DFT results

Formula & Space group & Case & Theory & Computed band gap [eV] & experiment \\
\hline
β-Cr2N & P-31m & -2.4% uniaxial strain along [0001], other dimensions held & revTPSS & 0.00 & unstrained Cr2N (P-31m): band gap 0 eV (metallic, no gap) \\
trigonal IrBaSiO6 & P312 & - & PBEsol+SOC & 0.00 & - \\
Sc2FeAl4Ga2 & I4/mmm & - & HSEsol & 0.00 & - \\
bcc Ar & Im-3m & - & MN15 & 11.24 & Ar (fcc, Fm-3m): band gap 14.19 eV \\
tetragonal Zn2Ba2AsSbF2 & P4mm & - & CAM-B3LYP & 2.73 & - \\
V2Pt3 & Cmcm & - & WC & 0.00 & - \\
orthorhombic CuFe2Ca3O8 & Pmmm & - & HSE06 & 0.00 & - \\
monoclinic C5H5NO3S & P21/c & at 6 GPa & HSE06+D3(BJ) & 4.12 & - \\